{"compound": "dried a-SiO2 slab with a free OH coverage of 1.4 nm⁻² and strained Si exposed at the surface", "system": "C atom (bonded to H and 2 C) of intact adsorbed acetylacetone (enol), θ = 0.69 nm⁻²", "method": "r2SCAN on r2SCAN+rVV10 geometries", "remark": "one small patch, and a learned potential made the glass; the surface is metastable, as it has a lower form; at best metastable, as a reacted form is lower", "Q_Bader of C (ground state) [e]": 0.16, "Bader charge of C with the core hole (hole charge included) [e]": -1.25, "change in adsorbate Bader electron population from the ground state to the core-hole state (overestimates electron transfer)": 0.11}
{"compound": "bare Ru(0001)", "system": "C atom (bonded to 2 F and C, and to Ru of the surface; C-F 1.35 to 1.36 Å, C-C 1.44 Å, C-surface Ru 2.07 Å) of intact adsorbed hexafluorobutadiene, coverage 0.99 per nm²", "method": "r2SCAN on r2SCAN+rVV10 geometries", "Q_Bader of C (ground state) [e]": 1.09, "Bader charge of C with the core hole (hole charge included) [e]": 0.18, "change in adsorbate Bader electron population from the ground state to the core-hole state (overestimates electron transfer)": 0.89}